InAl4Te7 (space group Pmn21) by r2SCAN+rVV10 shifted to the HSE06 gap → refractive index at 589 nm (along a) 2.54, refractive index at 589 nm (along b) 2.60, refractive index at 589 nm (along c) 2.81
Mg3TcH7 (space group P63/mmc) by r2SCAN shifted to the HSE06 gap → refractive index at 589 nm (across c) 2.20, refractive index at 589 nm (along c) 2.16
RbS2AtO8 (space group C2/m) by r2SCAN shifted to the HSE06 gap → refractive index at 589 nm (nearly perpendicular to the bc plane) 1.55, refractive index at 589 nm (along b) 1.82, refractive index at 589 nm (at 5° from c) 1.86
WOI3 (space group P4_2/mnm) by r2SCAN+U+rVV10 shifted to the HSE06 gap → refractive index at 589 nm (across c) 2.84, refractive index at 589 nm (along c) 3.35
LaHAt2 (space group P6_3/mmc) by r2SCAN shifted to the HSE06 gap + SOC → refractive index at 589 nm (across c) 2.61, refractive index at 589 nm (along c) 2.62
C10H16BrCuN4Se2 (space group C2/c) by r2SCAN+rVV10 shifted to the HSE06 gap → refractive index at 589 nm (at 27° from c) 1.72, refractive index at 589 nm (at 36° from a) 1.86, refractive index at 589 nm (along b) 2.01
LaNCl3 (space group P-1) by r2SCAN+rVV10 shifted to the HSE06 gap → refractive index at 589 nm (at 32° from c) 1.71, refractive index at 589 nm (at 17° from b) 1.74, refractive index at 589 nm (at 29° from a) 1.76
SbSeCl (space group Pnma) by r2SCAN+rVV10 shifted to the HSE06 gap → refractive index at 589 nm (along a) 3.16, refractive index at 589 nm (along b) 3.48, refractive index at 589 nm (along c) 3.04
K2HgTeSe (space group P2_1/m) by r2SCAN+rVV10 shifted to the HSE06 gap → refractive index at 589 nm (at 29° from c) 2.36, refractive index at 589 nm (along b) 2.80, refractive index at 589 nm (at 37° from a) 3.00
Li2MgRuO4 (space group P2/m) by r2SCAN shifted to the HSE06 gap → refractive index at 589 nm (at 42° from a) 2.07, refractive index at 589 nm (along b) 2.26, refractive index at 589 nm (at 24° from c) 2.36
Cu3POSe3 (space group Cm) by r2SCAN shifted to the HSE06 gap → refractive index at 589 nm (at 22° from a) 3.09, refractive index at 589 nm (at 61° from c) 3.25, refractive index at 589 nm (along b) 3.33
PtCrSbO6 (space group P4_2nm) by r2SCAN+U shifted to the HSE06 gap → refractive index at 589 nm (across c) 2.30, refractive index at 589 nm (along c) 2.49
Cs3PrAc2O6 (space group C2/m) by r2SCAN shifted to the HSE06 gap → refractive index at 589 nm (perpendicular to the ab plane) 1.90, refractive index at 589 nm (along a) 1.95, refractive index at 589 nm (along b) 1.95
Ba8Bi4O17 (space group P1) by r2SCAN shifted to the HSE06 gap → refractive index at 589 nm (nearly perpendicular to the ab plane) 2.22, refractive index at 589 nm (nearly perpendicular to the ac plane) 2.40, refractive index at 589 nm (at 9° from a) 2.41
Fe3F8·2H2O (space group P-1) by r2SCAN+U shifted to the HSE06 gap → refractive index at 589 nm (at 45° from c) 1.47, refractive index at 589 nm (at 37° from a) 1.57, refractive index at 589 nm (at 49° from b) 1.61
NaPrP2S6 (space group P2_1/c) by r2SCAN shifted to the HSE06 gap → refractive index at 589 nm (along b) 2.39, refractive index at 589 nm (at 8° from a) 2.41, refractive index at 589 nm (nearly perpendicular to the ab plane) 2.50
Ba3Ce2O6 (space group C2/m) by r2SCAN+U shifted to the HSE06 gap → refractive index at 589 nm (perpendicular to the bc plane) 1.88, refractive index at 589 nm (along b) 2.03, refractive index at 589 nm (along c) 2.07
LiBa2AsO (space group P2_1/m) by r2SCAN+rVV10 shifted to the HSE06 gap → refractive index at 589 nm (along b) 2.51, refractive index at 589 nm (nearly perpendicular to the bc plane) 2.78, refractive index at 589 nm (at 8° from c) 2.97
C3H18N3Na3O9S3 (space group R-3) by r2SCAN+rVV10 shifted to the HSE06 gap → refractive index at 589 nm (across c) 1.79, refractive index at 589 nm (along c) 1.57
Cu6Hg3Sb4S12 (space group R3) by r2SCAN shifted to the HSE06 gap → refractive index at 589 nm (across c) 3.82, refractive index at 589 nm (along c) 4.05
RbLi2SbI6 (space group R-3) by r2SCAN shifted to the HSE06 gap + SOC → refractive index at 589 nm (across c) 2.41, refractive index at 589 nm (along c) 2.29
C28H26Cu2N6S4 (space group P-1) by r2SCAN+rVV10 shifted to the HSE06 gap → refractive index at 589 nm (at 37° from a) 1.68, refractive index at 589 nm (at 48° from b) 1.93, refractive index at 589 nm (at 18° from c) 2.36
cadmium phosphorus triselenide (space group R-3) by r2SCAN+rVV10 shifted to the HSE06 gap → refractive index at 589 nm (across c) 3.08, refractive index at 589 nm (along c) 2.66
C17H10Br2F2N6 (space group P2_1/m) by r2SCAN+rVV10 shifted to the HSE06 gap → refractive index at 589 nm (at 34° from a) 1.75, refractive index at 589 nm (along b) 1.97, refractive index at 589 nm (at 41° from c) 1.98